crystal; space group; system; theory; remark; lowest optical phonon at the zone centre (negative if imaginary) [cm⁻¹]
AgPd4Sn intermetallic; F-43m; -; GGA-PBEsol; -; -64.84
silver lithium iridium hydride (AgLi2IrH6); P-3m1; -; LDA; -; -137.0
SrCuSn intermetallic; P6_3/mmc; -; r²SCAN; -; 55.84
gold copper lead telluride (Au2CuPbTe4); I-42m; -; GGA-PBEsol; -; 32.87
CH3N3O2Se; P-1; external pressure of 8 GPa; r2SCAN+D3(BJ); -; 60.35
titanium tantalum vanadium oxide (TiTaV2O6); R3; -; MACE-MPA-0 (machine-learned potential); -; 132.1
MnPt2Sb; Fm-3m; -; GGA-PBEsol; -; 62.33
Ca2PdAu3Al2 intermetallic; P3m1; -; MACE-MPA-0 (machine-learned potential); -; 42.01
KBaBi intermetallic; F-43m; -; PET-MAD-S 1.6+D3(BJ) (machine-learned potential); -; 83.63
C6H22Br4N2Sn; P-1; external pressure of 3 GPa; PET-MAD-S 1.6+D3(BJ) (machine-learned potential); -; 46.53
TaRhCo4 intermetallic; F-43m; -; HSE; doubtful; -276.3
titanium manganese iridium germanide (TiMnIrGe); F-43m; -; LDA; -; 206.1
Pt2Ni3CoAl6 intermetallic; Amm2; -; PET-OMat-S (machine-learned potential); -; 39.34
barium calcium tin oxide (BaCaSn2O6); R32; -; rigid-ion Morse (force field); -; -69.69
TiV4W intermetallic; F-43m; -; HSE; -; -70.56
Sc3BiO; Pm-3m; -; MACE-MPA-0 (machine-learned potential); -; 93.33
Fe2Pd5 intermetallic; Immm; -; MACE-MPA-0 (machine-learned potential); -; 52.39
Ni5In3 intermetallic; Cmmm; -; SevenNet-l3i5 (machine-learned potential); -; 56.30
Ta2AgCo3Ni2 intermetallic; Cmmm; -; HSE; -; 106.7
Be3Cd5Se6Te2; R3m; -; PET-MAD-S 1.6 (machine-learned potential); -; 16.97
Ta5Hf4Ni intermetallic; P4/mmm; -; PET-OMat-S (machine-learned potential); -; 27.75
CrIr2Zn; P4/mmm; -; GGA-PBEsol; -; 101.0
NbSnBaNaO6; F-43m; -; MACE-MPA-0 (machine-learned potential); -; -66.69
cesium sodium palladium silicide (CsNaPdSi2); P-6m2; -; GGA-PBEsol; -; 35.02
iron boride (FeB2); P6/mmm; -; GGA-PBEsol; -; 312.1
CaAgAs2; P4/nmm; -; HSE; doubtful: it relaxed to a cell whose proportions differ from the given one's by over 8%; -342.1
C2H6Cd; P2_1/c; -; PET-OMAD-S+D3(BJ) (machine-learned potential); -; 34.99
Rh4Fe intermetallic; R-3m; -; PET-OMat-S (machine-learned potential); -; 72.13
TiMoNiAl5; Pmm2; -; PET-OMat-S (machine-learned potential); -; 132.1
NbWCr4 intermetallic; Pmma; -; PET-OMat-S (machine-learned potential); -; 91.36
Mo6Pt7 intermetallic; R-3m; -; EAM (force field); -; 40.11
Ag3Cu7 intermetallic; C2/m; -; PET-MAD-S 1.6 (machine-learned potential); -; 67.94